First-principles data

With PBEsol, we obtain for GdSiS$_3$ (P2$_1$/c) a PBEsol band gap excluding f states (at the Hubbard-I valence) of 2.0 eV.